RPBE at r²SCAN's lattice run on hexagonal gallium(III) nitride, Sn–F complex (SnGa–FN), defect charge +1, near-Cs geometry, strictly C1 finished: mean F–Ga distance (defect F to 2 Ga neighbours) = 2.045 angstrom